| crystal | symmetry | method | avg. Im ε_inter for λ from 800 to 2500 nm |
|---|---|---|---|
| YIrGaAl4 | P4/mmm | r2SCAN | 23 |
| Y4GeSb2Se | P2/m | r2SCAN+rVV10 | 14 |